| formula | symmetry | system | expt. | method | calculated band gap [eV] |
|---|---|---|---|---|---|
| ZrS2O6 | P-3m1 | - | - | DFT (LDA) | 3.62 |
| Te | R-3 | at 1 GPa | Te (P3121) at ambient pressure: band gap = 0.34 eV (crystalline Te) | DFT-HSE06 | 1.09 |
| Sn2PtS6 | C2/m | - | - | GLLB-SC | 2.45 |
| SnSe | P63/mmc | - | SnSe (Pnma): band gap = 0.9 eV (indirect) | rSCAN | 0.00 |
| RhCoNi2Pt2 | Cm | - | - | HISS | 0.00 |
| rhombohedral Lu6MoO12 | - | - | - | PBEsol0 | 4.34 |
| Ba2SrI6 | P-62m | +1.6% uniaxial strain along [11-20], other dimensions held | - | DFT-HSE06 | 3.80 |
| CsLiOsO4 | I-4 | - | - | vdW-DF3-opt1 | 0.93 |